Simulation summary

Formula & Symmetry & Theory & Remark & Result \\
\hline
iron monoaluminide & P21/m & DFT-r2SCAN & - & total magnetic moment per atom 0.00 μB per atom \\
GdCuO2 & R-3m & DFT-r2SCAN & not an altermagnet & transport spin polarization for the optimal current direction 0.00 %; maximum altermagnetic splitting ΔE_max 0.00 eV; average altermagnetic spin splitting 0.000 eV \\